Relaxed structures from a DFT study of interstitial O near the interface of Al2O3 on cation-terminated In0.5Ga0.5As(001)

They can include metastable forms and reference structures, such as a clean host or a free molecule. Learned potentials proposed many of the starting structures, and made any amorphous part.

A periodic cell (Al58As48Ga28H2In28O99, charge -2), relaxed in r2SCAN:
263
Lattice="11.849 0 0 0 11.7451 0 0.4268 0.5867 31.418" pbc="T T T"
In 6.504 5.689 0.001
In 0.469 11.69 0.007
Ga 9.224 3.358 0.13
O 2.313 10.73 0.074
O 7.896 10.658 0.144
Ga 2.667 3.163 0.224
In 6.182 0.172 0.457
Ga 8.923 9.325 0.914
Ga 3.163 9.361 0.94
As 4.404 4.715 1.506
As 10.535 5.022 1.481
As 7.749 1.921 1.636
As 1.606 1.638 1.84
As 7.532 7.49 1.794
As 1.718 7.663 1.89
As 10.573 10.775 1.921
As 4.655 10.739 2.17
In 0.069 3.37 3.005
In 6.01 3.323 3.071
Ga 9.041 6.087 3.136
Ga 9.088 0.457 3.213
Ga 3.182 6.115 3.164
Ga 3.046 0.429 3.375
In 6.125 8.993 3.403
In 0.156 9.181 3.384
As 1.741 4.687 4.621
As 4.518 1.869 4.723
As 10.396 1.942 4.689
As 7.627 4.703 4.666
As 10.35 7.619 4.69
As 7.751 10.616 4.684
As 4.387 7.627 4.766
As 1.767 10.626 4.834
In 6.088 0.306 6.125
In 0.098 0.401 6.146
Ga 3.101 3.29 6.145
In 0.16 6.174 6.102
Ga 8.98 3.281 6.162
In 6.066 6.177 6.154
Ga 3.084 9.126 6.245
Ga 9.058 9.134 6.158
As 1.734 1.823 7.639
As 4.454 4.732 7.649
As 10.382 4.736 7.622
As 7.652 7.68 7.63
As 10.392 10.621 7.636
As 7.65 1.782 7.65
As 1.703 7.641 7.664
As 4.482 10.611 7.654
Ga 3.087 0.331 9.083
Ga 9.014 0.314 9.1
In 6.045 3.252 9.102
In 11.96 3.261 9.103
Ga 3.086 6.184 9.096
Ga 9.024 6.206 9.07
In 6.049 9.123 9.117
In 11.952 9.129 9.102
As 4.441 1.792 10.579
As 10.378 1.772 10.59
As 7.657 4.746 10.558
As 1.699 4.751 10.575
As 4.453 7.624 10.583
As 10.373 7.64 10.589
As 1.702 10.607 10.557
As 7.653 10.586 10.584
In 6.076 0.345 12.03
Ga 3.057 3.274 12
Ga 9.016 3.278 12.014
Ga 3.034 9.087 11.972
Ga 8.989 9.086 12.034
In 11.961 0.295 12.075
In 6.073 6.184 12.075
In 11.966 6.188 12.091
As 4.42 10.548 13.365
As 1.677 1.864 13.491
As 7.653 1.858 13.498
As 4.437 4.697 13.497
As 10.338 10.527 13.51
As 10.381 4.687 13.56
As 7.677 7.628 13.585
As 1.691 7.69 13.562
Ga 3.091 0.311 14.748
Ga 9.005 0.331 14.893
Ga 3.069 6.156 14.94
In 6.004 9.172 14.898
In 5.984 3.228 15.018
In 11.945 3.251 15.115
Ga 9.037 6.109 15.076
In 11.819 9.022 15.077
As 1.622 10.739 16.205
As 4.51 1.501 16.338
As 7.473 10.8 16.307
As 4.515 7.595 16.384
As 10.378 1.615 16.506
As 7.663 4.574 16.535
As 1.784 4.742 16.498
As 10.398 7.467 16.698
Ga 2.912 9.085 17.398
Ga 8.767 9.143 17.496
Ga 3.072 2.93 17.635
In 6.424 6.465 17.803
In 0.425 0.499 18.026
Ga 8.885 2.847 18.02
O 1.53 8.036 18.13
In 6.094 0.418 18.289
In 0.528 6.204 18.339
O 7.393 8.187 18.389
O 1.62 2.141 18.582
O 7.861 1.52 18.931
O 4.344 3.345 18.941
H 9.648 3.734 19.037
O 2.833 10.046 19.077
O 8.759 10.2 19.111
O 3.35 6.018 19.508
O 4.344 0.717 19.59
Al 1.372 9.018 19.571
O 5.747 10.271 19.668
O 0.724 4.619 19.774
Al 4.576 4.849 19.794
O 6.067 5.842 19.782
Al 7.244 9.317 19.766
O 11.523 9.347 19.83
O 11.673 11.777 19.954
Al 1.157 2.953 20.082
Al 10.207 10.654 20.132
Al 4.06 10.805 20.143
O 11.794 6.949 20.459
Al 4.389 2.253 20.586
Al 8.025 1.483 20.757
O 11.472 2.506 20.829
O 6.287 2.212 20.9
O 2.268 8.318 20.92
Al 3.093 6.806 21.003
O 9.588 0.494 21.114
O 2.614 2.922 21.083
O 7.205 8.215 21.188
Al 0.45 5.504 21.264
Al 11.024 8.338 21.331
O 4.759 4.023 21.373
Al 6.212 6.715 21.359
O 9.599 9.519 21.376
O 8.579 3.095 21.515
Al 11.441 0.853 21.654
O 3.207 10.614 21.774
Al 6.721 3.69 21.929
O 7.358 11.927 21.912
Al 10.306 3.278 21.971
O 2.122 5.646 21.989
O 4.56 6.902 21.961
O 4.316 1.178 22.171
O 10.948 4.906 22.242
O 1.265 0.921 22.389
Al 3.069 4.064 22.447
O 6.93 5.441 22.36
Al 2.168 9.242 22.445
O 9.919 7.387 22.458
Al 8.519 8.548 22.49
O 0.351 9.044 22.521
Al 5.996 1.074 22.624
Al 8.997 11.503 22.816
Al 2.878 12.081 22.831
O 10.88 11.418 23.004
O 11.028 2.292 23.259
O 6.525 2.683 23.369
Al 10.259 6.033 23.511
O 1.609 3.728 23.602
O 2.91 8.082 23.575
O 8.582 9.965 23.648
O 4.183 4.708 23.703
Al 1.06 2.031 23.83
Al 3.832 6.533 23.826
O 7.647 7.69 23.822
Al 11.822 10.219 23.831
O 8.849 1.171 23.952
O 1.829 10.336 24.025
Al 7.197 6.015 24.073
O 8.919 5.188 24.245
O 2.797 1.277 24.356
O 11.753 6.336 24.428
O 6.191 12.181 24.363
Al 7.337 1.76 24.621
O 5.371 6.814 24.644
Al 1.202 5.109 24.721
Al 10.316 1.672 24.941
Al 2.436 8.964 25.045
Al 8.216 8.95 25.093
Al 5.046 4.5 25.246
O 6.788 4.741 25.243
O 2.658 5.941 25.213
O 12.089 1.39 25.256
O 11.032 9.573 25.256
O 6.39 9.533 25.355
O 9.499 7.562 25.536
Al 8.537 4.14 25.711
Al 11.42 7.766 25.696
O 10.252 3.376 25.767
Al 5.441 8.139 25.836
Al 6.065 11.198 25.843
Al 3.662 1.386 25.909
O 4.646 2.916 25.975
O 7.839 2.511 26.079
O 1.265 8.261 26.099
O 3.777 8.677 26.108
O 9.731 0.495 26.287
O 1.069 4.289 26.286
O 4.526 11.704 26.479
O 8.588 9.694 26.698
Al 10.31 10.511 26.78
Al 0.69 1.014 26.911
O 4.548 5.283 26.858
Al 2.635 5.074 27.045
O 6.576 7.452 27.046
O 2.359 1.458 27.123
Al 11.442 3.698 27.085
O 11.144 6.567 27.054
Al 9.38 6.657 27.053
O 12.049 11.157 27.2
O 6.903 12.028 27.193
O 8.719 5.043 27.254
Al 8.418 1.246 27.38
Al 2.639 8.088 27.518
Al 4.85 3.571 27.769
O 11.513 2.114 27.864
O 1.918 6.452 27.945
Al 7.565 8.842 28.013
Al 5.597 6.301 28.098
O 3.118 3.771 28.217
O 4.182 7.486 28.334
O 10.766 9.458 28.263
O 8.814 7.462 28.447
O 2.139 9.542 28.379
O 5.942 9.73 28.377
Al 5.338 11.919 28.387
O 4.884 1.969 28.462
O 8.814 2.669 28.55
O 6.262 4.57 28.481
Al 12.115 6.244 28.474
Al 8.024 4.23 28.744
O 11.799 4.521 28.672
Al 3.072 1.796 28.777
Al 12.201 10.353 28.814
O 9.16 12.066 28.818
O 3.619 11.758 29.096
Al 10.447 1.525 29.236
Al 5.092 8.564 29.392
Al 9.898 8.474 29.46
O 8.315 9.492 29.512
O 6.169 7.145 29.709
O 11.399 7.228 29.68
O 11.593 11.933 29.724
Al 8.052 11.158 29.815
O 1.736 2.088 29.927
Al 2.798 10.375 29.874
O 6.463 11.96 29.87
Al 0.669 3.515 30.002
O 8.333 4.815 30.436
O 1.023 9.856 30.447
O 10.867 2.808 30.554
O 4.073 9.278 30.611
H 4.238 3.14 30.769
O 1.578 4.584 31.036
O 10.28 8.849 31.172
In 12.225 8.046 31.388

A periodic cell (Al58As48Ga28H2In28O99), relaxed in r2SCAN:
263
Lattice="11.849 0 0 0 11.7451 0 0.4268 0.5867 31.418" pbc="T T T"
In 6.526 5.64 0.02
In 0.516 0.104 0.087
Ga 9.107 3.124 0.071
O 7.933 10.619 0.101
Ga 2.642 3.337 0.225
In 11.253 6.472 0.182
In 6.234 0.146 0.425
O 1.33 7.02 0.458
Ga 8.997 9.278 0.826
Ga 3.139 9.358 0.922
As 4.419 4.724 1.522
As 7.723 1.845 1.681
As 10.242 4.688 1.716
As 7.554 7.488 1.749
As 1.725 1.689 1.84
As 10.577 10.778 1.869
As 1.868 7.664 2.006
As 4.601 10.802 2.078
In 0.124 3.256 3.142
In 5.972 3.283 3.093
Ga 9.091 0.387 3.238
Ga 3.272 6.093 3.252
Ga 8.894 6.105 3.266
In 6.078 9.014 3.312
In 0.096 9.151 3.337
Ga 3.063 0.415 3.432
As 10.38 1.866 4.725
As 7.563 4.646 4.719
As 1.772 4.672 4.652
As 10.339 7.584 4.692
As 7.718 10.575 4.657
As 4.52 1.842 4.766
As 4.442 7.637 4.789
As 1.749 10.566 4.796
In 0.159 6.148 6.127
In 0.108 0.334 6.178
In 6.098 0.269 6.156
Ga 8.982 3.247 6.197
Ga 3.092 3.255 6.195
In 6.057 6.163 6.224
Ga 9.027 9.1 6.16
Ga 3.086 9.109 6.254
As 10.383 4.709 7.628
As 10.372 10.575 7.632
As 1.727 1.78 7.652
As 7.65 1.754 7.663
As 4.439 4.707 7.673
As 1.704 7.625 7.66
As 7.657 7.66 7.654
As 4.477 10.585 7.659
Ga 3.087 0.302 9.106
Ga 9.014 0.282 9.115
In 6.044 3.229 9.124
In 11.957 3.229 9.121
Ga 3.074 6.164 9.117
Ga 9.03 6.181 9.093
In 6.041 9.1 9.139
In 11.945 9.099 9.114
As 10.375 1.741 10.592
As 4.441 1.765 10.584
As 1.692 4.727 10.578
As 7.658 4.724 10.561
As 4.448 7.598 10.588
As 10.376 7.612 10.598
As 1.696 10.581 10.557
As 7.65 10.564 10.589
In 6.078 0.324 12.043
Ga 3.057 3.253 12.006
Ga 9.016 3.254 12.019
Ga 3.03 9.066 11.979
Ga 8.988 9.063 12.042
In 11.963 0.272 12.086
In 6.074 6.163 12.084
In 11.967 6.163 12.107
As 4.419 10.526 13.363
As 1.679 1.844 13.49
As 7.655 1.84 13.499
As 4.436 4.677 13.495
As 10.338 10.505 13.508
As 10.38 4.661 13.559
As 7.675 7.61 13.586
As 1.691 7.673 13.561
Ga 3.094 0.291 14.746
Ga 9.01 0.313 14.893
Ga 3.073 6.143 14.937
In 6.003 9.155 14.904
In 5.987 3.213 15.017
In 11.949 3.232 15.115
Ga 9.037 6.087 15.072
In 11.823 9.009 15.079
As 1.629 10.721 16.205
As 4.512 1.488 16.33
As 7.475 10.787 16.303
As 4.512 7.581 16.386
As 10.385 1.595 16.5
As 7.664 4.56 16.53
As 1.785 4.731 16.487
As 10.395 7.453 16.69
Ga 2.912 9.072 17.411
Ga 8.768 9.13 17.49
Ga 3.078 2.924 17.618
In 6.429 6.455 17.793
In 0.44 0.49 18.017
Ga 8.893 2.835 18.003
O 1.535 8.021 18.147
In 6.092 0.409 18.278
In 0.515 6.201 18.311
O 7.387 8.181 18.378
O 1.63 2.136 18.572
O 7.867 1.506 18.912
O 4.346 3.344 18.931
H 9.658 3.72 19.021
O 2.822 10.039 19.089
O 8.759 10.182 19.113
O 3.37 6.03 19.504
O 4.339 0.712 19.587
Al 1.366 9.002 19.587
Al 7.233 9.313 19.749
O 5.738 10.265 19.663
O 0.744 4.63 19.761
Al 4.587 4.851 19.777
O 6.075 5.846 19.782
O 11.511 9.34 19.824
O 11.685 11.764 19.947
Al 1.169 2.961 20.062
Al 10.209 10.649 20.116
Al 4.054 10.8 20.143
O 11.813 6.964 20.465
Al 4.394 2.257 20.561
Al 8.037 1.48 20.732
O 11.486 2.504 20.809
O 6.294 2.207 20.876
O 2.283 8.331 20.945
Al 3.114 6.822 20.991
O 9.6 0.496 21.099
O 2.619 2.933 21.078
Al 0.481 5.517 21.247
O 7.211 8.219 21.179
Al 11.024 8.345 21.327
O 4.774 4.031 21.362
Al 6.216 6.722 21.355
O 9.609 9.549 21.403
O 8.588 3.099 21.487
Al 11.448 0.847 21.622
O 3.216 10.622 21.8
Al 10.315 3.284 21.932
Al 6.726 3.69 21.892
O 7.366 11.922 21.892
O 2.147 5.667 21.99
O 4.568 6.934 21.98
O 4.328 1.205 22.155
O 10.976 4.909 22.22
O 6.949 5.438 22.341
O 1.271 0.923 22.377
Al 3.089 4.077 22.428
O 9.908 7.39 22.452
Al 8.508 8.552 22.477
O 0.355 9.051 22.513
Al 2.175 9.252 22.472
Al 6.008 1.083 22.588
Al 9 11.483 22.783
Al 2.899 12.116 22.806
O 10.883 11.438 23.014
O 11.029 2.315 23.24
O 6.542 2.69 23.337
Al 10.292 6.027 23.474
O 1.617 3.744 23.591
O 2.892 8.096 23.637
O 8.557 9.96 23.65
O 4.173 4.743 23.69
Al 1.058 2.056 23.782
Al 3.809 6.55 23.793
O 7.605 7.679 23.807
Al 11.821 10.221 23.808
O 8.855 1.155 23.927
Al 7.293 5.977 24.029
O 1.8 10.322 24.074
O 8.968 5.165 24.23
O 2.818 1.291 24.345
O 11.77 6.36 24.414
O 6.19 12.193 24.353
Al 7.35 1.766 24.577
Al 1.191 5.099 24.716
O 5.278 6.795 24.731
Al 10.323 1.662 24.886
Al 8.172 8.934 25.072
Al 2.401 8.966 25.107
O 12.105 1.434 25.221
Al 5.046 4.664 25.245
O 6.809 4.783 25.238
O 2.636 5.93 25.244
O 11.024 9.547 25.221
O 6.349 9.532 25.369
O 9.469 7.561 25.526
Al 8.54 4.126 25.705
Al 11.404 7.76 25.686
O 10.243 3.336 25.78
Al 6.095 11.217 25.837
Al 3.715 1.459 25.87
Al 5.386 8.151 25.879
O 7.837 2.506 26.04
O 4.636 3.03 25.964
O 1.238 8.305 26.224
O 3.722 8.732 26.232
O 9.757 0.489 26.261
O 1.042 4.28 26.292
O 4.589 11.796 26.518
O 8.581 9.7 26.666
Al 10.282 10.496 26.68
Al 0.759 1.016 26.822
O 4.524 5.357 26.913
Al 2.62 5.085 27.015
O 11.129 6.525 27
Al 9.366 6.637 27.025
O 2.409 1.467 27.106
Al 11.432 3.627 27.076
O 6.535 7.474 27.082
O 12.108 11.149 27.059
O 8.708 5.033 27.244
O 6.964 12.032 27.198
Al 8.464 1.282 27.363
Al 2.599 8.075 27.622
Al 4.855 3.649 27.743
O 11.568 2.029 27.867
O 1.905 6.43 27.977
Al 7.599 8.842 27.998
Al 5.577 6.337 28.144
O 3.098 3.783 28.203
O 10.808 9.435 28.186
Al 5.424 12.062 28.346
Al 12.085 6.173 28.407
O 8.821 7.47 28.411
O 6.022 9.729 28.41
O 4.918 2.063 28.461
O 8.706 2.661 28.528
O 6.243 4.622 28.499
O 4.151 7.555 28.455
Al 12.219 10.366 28.607
Al 3.091 1.91 28.743
Al 7.988 4.226 28.718
O 11.753 4.458 28.665
O 1.962 9.497 28.722
O 9.273 12.047 28.808
O 3.711 11.861 29.128
Al 10.642 1.32 29.244
Al 9.949 8.457 29.415
Al 5.2 8.578 29.441
O 8.406 9.499 29.487
O 11.302 7.114 29.598
O 6.202 7.132 29.748
O 11.8 11.707 29.741
Al 3.026 10.446 29.802
Al 8.095 11.161 29.765
O 6.537 12.022 29.825
O 1.731 2.09 29.91
Al 0.64 3.493 29.993
O 8.342 4.76 30.432
O 10.897 2.635 30.548
O 4.246 9.42 30.625
H 4.123 3.323 30.664
O 1.44 4.598 31.073
O 10.433 8.795 31.134
O 2.237 10.817 31.327

A periodic cell (Al58As48Ga28H2In28O99), relaxed in r2SCAN:
263
Lattice="11.849 0 0 0 11.7451 0 0.4268 0.5867 31.418" pbc="T T T"
In 0.493 0.145 -0.001
Ga 9.057 3.034 0.149
In 6.472 5.465 0.069
Ga 2.607 3.32 0.276
In 11.509 6.386 0.305
Ga 8.499 8.905 0.303
In 6.039 11.701 0.39
Ga 2.904 9.185 0.851
O 9.152 10.491 0.958
As 4.332 4.679 1.538
As 7.611 1.658 1.634
As 10.236 4.595 1.701
As 1.688 1.646 1.841
As 7.446 7.256 1.773
As 1.579 7.429 1.795
As 10.595 10.968 1.824
As 4.365 10.642 2.053
In 5.902 3.163 3.053
In 0.062 3.166 3.159
Ga 3.115 6.087 3.207
In 6.006 8.944 3.201
In 11.835 9.054 3.179
Ga 9.055 0.417 3.303
Ga 8.875 5.976 3.256
Ga 2.958 0.321 3.441
As 1.699 4.624 4.639
As 10.274 7.528 4.642
As 7.659 10.499 4.582
As 4.441 1.758 4.743
As 7.487 4.55 4.693
As 4.356 7.601 4.721
As 1.584 10.487 4.743
As 10.324 1.861 4.804
In 6.053 0.198 6.109
In 0.09 6.114 6.103
Ga 8.953 9.041 6.114
In 11.881 0.266 6.193
Ga 3.04 3.207 6.17
Ga 8.901 3.228 6.235
In 5.971 6.11 6.151
Ga 2.991 9.067 6.188
As 1.67 1.733 7.63
As 4.385 4.662 7.649
As 10.321 4.691 7.632
As 1.646 7.582 7.637
As 7.58 7.599 7.606
As 4.402 10.534 7.609
As 10.287 10.508 7.624
As 7.579 1.689 7.654
Ga 8.951 0.231 9.108
Ga 3.043 0.263 9.078
In 5.989 3.188 9.105
In 11.905 3.192 9.098
Ga 3.022 6.126 9.092
Ga 8.966 6.159 9.081
In 5.978 9.059 9.091
In 11.892 9.058 9.094
As 7.608 4.685 10.547
As 1.651 10.544 10.536
As 4.391 1.727 10.571
As 10.326 1.702 10.574
As 1.644 4.69 10.561
As 4.401 7.563 10.568
As 10.323 7.581 10.59
As 7.585 10.514 10.574
In 6.036 0.295 12.03
Ga 3.016 3.223 11.991
Ga 8.979 3.222 12.005
Ga 2.994 9.037 11.962
Ga 8.943 9.036 12.031
In 11.928 0.245 12.066
In 6.034 6.136 12.067
In 11.927 6.135 12.09
As 4.383 10.499 13.359
As 1.646 1.814 13.48
As 7.622 1.808 13.491
As 4.401 4.65 13.483
As 10.3 10.482 13.496
As 10.347 4.632 13.551
As 1.658 7.645 13.55
As 7.639 7.58 13.58
Ga 3.066 12.016 14.744
Ga 8.99 0.295 14.89
Ga 3.05 6.124 14.928
In 5.981 9.14 14.897
In 5.961 3.194 15.004
In 11.931 3.215 15.105
Ga 9.007 6.061 15.063
In 11.799 8.995 15.063
As 1.601 10.706 16.206
As 4.497 1.467 16.328
As 7.464 10.764 16.309
As 4.494 7.567 16.382
As 10.371 1.582 16.498
As 7.635 4.543 16.529
As 1.772 4.713 16.485
As 10.373 7.438 16.682
Ga 2.897 9.063 17.405
Ga 8.764 9.121 17.51
Ga 3.085 2.919 17.621
In 6.424 6.461 17.789
In 0.438 0.497 18.021
Ga 8.886 2.831 17.997
O 1.53 8.008 18.157
In 6.101 0.403 18.274
In 0.488 6.197 18.291
O 7.388 8.173 18.408
O 1.639 2.135 18.585
O 7.874 1.5 18.925
O 4.362 3.341 18.934
H 9.656 3.721 19.011
O 2.822 10.035 19.084
O 8.77 10.171 19.139
O 3.423 6.04 19.5
O 4.357 0.713 19.593
Al 1.368 8.991 19.592
O 5.744 10.256 19.682
O 0.768 4.649 19.762
Al 4.623 4.847 19.774
O 6.116 5.839 19.791
Al 7.241 9.312 19.774
O 11.517 9.351 19.847
O 11.691 11.776 19.956
Al 1.187 2.976 20.067
Al 10.22 10.659 20.134
Al 4.06 10.799 20.134
O 11.829 6.986 20.485
Al 4.408 2.258 20.565
Al 8.059 1.48 20.744
O 11.504 2.522 20.816
O 6.316 2.201 20.898
O 2.307 8.335 20.945
Al 3.153 6.834 20.98
O 9.62 0.508 21.12
O 2.642 2.955 21.082
Al 0.515 5.537 21.247
O 7.242 8.228 21.218
O 4.811 4.035 21.362
Al 6.252 6.724 21.355
Al 11.043 8.363 21.353
O 9.628 9.581 21.449
O 8.609 3.109 21.494
Al 11.462 0.864 21.629
O 3.229 10.64 21.791
Al 10.338 3.304 21.94
Al 6.754 3.698 21.898
O 7.392 11.924 21.916
O 2.184 5.686 21.986
O 4.606 6.96 21.979
O 4.342 1.218 22.165
O 11.017 4.925 22.23
O 1.285 0.941 22.378
Al 3.123 4.098 22.431
O 6.993 5.451 22.352
O 9.933 7.408 22.483
Al 8.533 8.571 22.524
O 0.388 9.07 22.529
Al 2.204 9.27 22.461
Al 6.028 1.103 22.582
Al 9.027 11.481 22.807
Al 2.909 12.129 22.812
O 10.908 11.456 23.04
O 11.044 2.327 23.247
O 6.575 2.707 23.35
Al 10.352 6.044 23.49
O 1.647 3.763 23.596
O 2.94 8.131 23.631
O 4.22 4.79 23.669
O 8.593 9.967 23.711
Al 1.07 2.076 23.785
Al 3.856 6.59 23.771
Al 11.863 10.245 23.822
O 7.652 7.688 23.873
O 8.873 1.151 23.962
Al 7.395 5.97 24.026
O 1.852 10.366 24.061
O 9.035 5.158 24.237
O 6.191 0.467 24.345
O 2.824 1.339 24.337
O 11.827 6.385 24.424
Al 7.365 1.773 24.593
Al 1.229 5.112 24.72
O 5.298 6.809 24.769
Al 10.347 1.657 24.904
Al 8.24 8.933 25.143
Al 2.476 9.021 25.093
O 12.124 1.445 25.231
Al 5.091 4.77 25.232
O 6.866 4.812 25.249
O 2.687 5.936 25.237
O 11.082 9.552 25.236
O 6.409 9.563 25.447
O 9.551 7.537 25.573
Al 8.581 4.112 25.714
Al 11.495 7.782 25.711
O 10.272 3.332 25.775
Al 6.054 11.25 25.816
Al 3.691 1.569 25.861
O 4.622 3.14 25.949
Al 5.471 8.154 25.922
O 7.847 2.499 26.076
O 1.333 8.337 26.207
O 3.813 8.808 26.208
O 1.06 4.329 26.31
O 9.779 12.208 26.3
O 4.569 11.897 26.509
Al 10.372 10.48 26.718
O 8.697 9.646 26.758
Al 0.751 1.067 26.856
O 4.599 5.461 26.933
Al 2.678 5.157 26.976
O 11.264 6.549 27.038
O 2.393 1.584 27.104
Al 11.447 3.646 27.092
Al 9.506 6.581 27.052
O 6.688 7.504 27.123
O 12.158 11.176 27.053
O 6.919 12.035 27.176
O 8.804 4.994 27.265
Al 8.457 1.207 27.384
Al 2.71 8.162 27.612
Al 4.876 3.775 27.717
O 11.526 2.048 27.883
O 2.058 6.503 27.971
Al 7.879 8.7 28.105
O 3.118 3.903 28.196
Al 5.69 6.382 28.168
O 10.977 9.372 28.187
Al 5.379 0.554 28.29
O 4.885 2.219 28.436
Al 0.407 6.177 28.42
O 4.329 7.722 28.412
O 8.862 2.607 28.531
O 6.334 4.64 28.463
O 9.05 7.364 28.508
Al 0.442 10.426 28.616
Al 3.064 2.068 28.736
Al 8.064 4.168 28.73
O 11.776 4.495 28.676
O 2.058 9.574 28.667
O 6.475 9.709 28.71
O 9.081 11.951 28.868
O 3.713 11.984 29.097
Al 10.44 1.353 29.22
Al 10.254 8.357 29.485
Al 5.367 8.61 29.55
O 8.766 9.434 29.625
Al 7.703 10.918 29.595
O 11.681 7.167 29.679
Al 3.102 10.532 29.747
O 11.725 11.759 29.69
O 6.455 12.227 29.726
O 6.265 7.088 29.803
O 1.7 2.172 29.891
Al 0.567 3.527 30.037
O 8.316 4.655 30.459
O 10.851 2.636 30.564
O 4.264 9.466 30.583
H 4.037 3.278 30.67
O 1.415 4.658 31.09
O 2.163 10.8 31.204
O 10.485 8.541 31.277
O 7.351 10.478 31.331
